Simulation summary

ωB97M-V/SMD//B3LYP-D4 with 12 explicit outer waters predicts that the reaction [Co(C2H7NO)(H2O)4]³⁺ ⇌ [Co(C2H6NO)(H2O)4]²⁺ + H⁺ in aqueous solution (ligand, in any protonation state: ethanolamine) (remark: this method missed its lab check; the method's mean absolute error on like measurements is 1.6 log units) has an ionisation constant pKa at 25 °C of 2.4 and a standard molar Gibbs energy of reaction at 25 °C of 13.9 kJ mol⁻¹.
PBE0-D3(BJ)/SMD//B3LYP-D4 with no outer waters and a literature proton hydration energy predicts that the H⁺-releasing reaction of aqueous [Ce(C2O4)2(H2O)4]⁻ to [Ce(C2O4)2(OH)(H2O)2]²⁻ + H2O + H⁺ (ligand, in any protonation state: oxalate) (remark: the same calculation in ωB97M-V/SMD missed its lab check; the method's mean absolute error on like measurements is 4.1 log units) has an ionisation constant pKa at 25 °C of 13.7.
ωB97M-V/SMD//B3LYP-D4 with no outer waters and a literature proton hydration energy predicts that the aqueous equilibrium [Pd(C2H8N2)(H2O)2]²⁺ ⇌ [Pd(C2H8N2)(OH)(H2O)]⁺ + H⁺ (ligand, in any protonation state: ethylenediamine) (remark: this method missed its lab check; the method's mean absolute error on like measurements is 4.1 log units) has an ionisation constant pKa at 25 °C of 3.0 and a standard molar Gibbs energy of reaction at 25 °C of 17.1 kJ mol⁻¹.
DLPNO-CCSD(T)/CBS//B3LYP-D4 plus ωB97M-V/SMD solvation with no outer waters and a literature proton hydration energy predicts that the aqueous-phase conversion of [TeO(H3SiO4)(OH)4]⁻ to [TeO2(H3SiO4)(OH)3]²⁻ with release of H⁺ (ligand, in any protonation state: silicate) (remark: the same calculation in ωB97M-V/SMD missed its lab check; the method's mean absolute error on like measurements is 4.4 log units) has an ionisation constant pKa at 25 °C of 15.3.
r2SCAN-D4/SMD//B3LYP-D4 with 12 explicit outer waters predicts that the aqueous protolytic equilibrium [Cd(C2H8N2)(H2O)4]²⁺ ⇄ [Cd(C2H8N2)(OH)(H2O)3]⁺ + H⁺ (ligand, in any protonation state: ethylenediamine) (remark: the same calculation in ωB97M-V/SMD missed its lab check; the method's mean absolute error on like measurements is 2.6 log units) has an ionisation constant pKa at 25 °C of 6.6.
r2SCAN-D4/SMD//B3LYP-D4 with no outer waters and a literature proton hydration energy gives the acid ionization [As(C2H3O2)(OH)2](aq) ⇌ H⁺(aq) + [AsO(C2H3O2)(OH)]⁻(aq) (ligand, in any protonation state: acetate) (remark: the same calculation in ωB97M-V/SMD missed its lab check; the method's mean absolute error on like measurements is 4.0 log units) an ionisation constant pKa at 25 °C of 10.5.
LC-ωPBE-D3(BJ)/SMD//B3LYP-D4 with no outer waters and a literature proton hydration energy gives the reaction [Cd(C6H5O2)(H2O)4]⁺ ⇌ [Cd(C6H4O2)(H2O)3] + H2O + H⁺ in aqueous solution (ligand, in any protonation state: catecholate) (remark: the same calculation in ωB97M-V/SMD missed its lab check; the method's mean absolute error on like measurements is 4.1 log units) an ionisation constant pKa at 25 °C of 9.9.
DLPNO-CCSD(T)/CBS//B3LYP-D4 plus ωB97M-V/SMD solvation with no outer waters and a literature proton hydration energy predicts that the aqueous equilibrium [Au(C2H7NO)(H2O)]⁺ ⇌ [Au(C2H7NO)(OH)] + H⁺ (ligand, in any protonation state: ethanolamine) (remark: the same calculation in ωB97M-V/SMD missed its lab check; the method's mean absolute error on like measurements is 4.4 log units) has an ionisation constant pKa at 25 °C of 4.4.
r2SCAN-D4/SMD//B3LYP-D4 with no outer waters and a literature proton hydration energy gives the acid ionization [La(C6H5O7)(H2O)6](aq) ⇌ H⁺(aq) + [La(C6H5O7)(OH)(H2O)5]⁻(aq) (ligand, in any protonation state: citrate) (remark: the same calculation in ωB97M-V/SMD missed its lab check; the method's mean absolute error on like measurements is 4.0 log units) an ionisation constant pKa at 25 °C of 13.8.
ωB97M-V/SMD//B3LYP-D4 with 12 explicit outer waters gives the aqueous equilibrium [Cr(C2H6O7P2)(H2O)4]⁺ ⇌ [Cr(C2H5O7P2)(H2O)4] + H⁺ (ligand, in any protonation state: 1-hydroxyethane-1,1-diphosphonate) (remark: this method missed its lab check; the method's mean absolute error on like measurements is 1.6 log units) an ionisation constant pKa at 25 °C of 4.5 and a standard molar Gibbs energy of reaction at 25 °C of 25.9 kJ mol⁻¹.
ωB97M-V/SMD//B3LYP-D4 with no outer waters and a literature proton hydration energy gives the acid ionization [Ta(C3H2O4)(C3H3O4)(OH)2(H2O)](aq) ⇌ H⁺(aq) + [Ta(C3H2O4)(C3H3O4)(OH)3]⁻(aq) (ligand, in any protonation state: malonate) (remark: this method missed its lab check; the method's mean absolute error on like measurements is 4.1 log units) an ionisation constant pKa at 25 °C of -5.7 and a standard molar Gibbs energy of reaction at 25 °C of -32.6 kJ mol⁻¹.
ωB97M-V/SMD//B3LYP-D4 with no outer waters and a literature proton hydration energy gives the aqueous equilibrium [Bi(SO4)(H2O)6]⁺ ⇌ [Bi(SO4)(OH)(H2O)5] + H⁺ (ligand, in any protonation state: sulfate) (remark: this method missed its lab check; the method's mean absolute error on like measurements is 4.1 log units) an ionisation constant pKa at 25 °C of -0.1 and a standard molar Gibbs energy of reaction at 25 °C of -0.4 kJ mol⁻¹.
ωB97M-V/C-PCM//B3LYP-D4 with no outer waters and a literature proton hydration energy gives the aqueous equilibrium [Ta(H2PO4)2(OH)3(H2O)] ⇌ [Ta(HPO4)(H2PO4)(OH)3]⁻ + H2O + H⁺ (ligand, in any protonation state: phosphate) (remark: the same calculation in ωB97M-V/SMD missed its lab check) an ionisation constant pKa at 25 °C of -1.9.
ωB97M-V/SMD//B3LYP-D4 with no outer waters and a literature proton hydration energy gives the reaction [Au(C3H4N2)(H2O)3]³⁺ ⇌ [Au(C3H4N2)(OH)(H2O)2]²⁺ + H⁺ in aqueous solution (ligand, in any protonation state: imidazole) (remark: this method missed its lab check; the method's mean absolute error on like measurements is 4.1 log units) an ionisation constant pKa at 25 °C of -17.0 and a standard molar Gibbs energy of reaction at 25 °C of -97.1 kJ mol⁻¹.
PBE0-D3(BJ)/SMD//B3LYP-D4 with 12 explicit outer waters predicts that the aqueous equilibrium [TeO(C2O4)(OH)3]⁻ + H2O ⇌ [TeO(C2O4)(OH)4]²⁻ + H⁺ (ligand, in any protonation state: oxalate) (remark: the same calculation in ωB97M-V/SMD missed its lab check; the method's mean absolute error on like measurements is 2.2 log units) has an ionisation constant pKa at 25 °C of 5.6.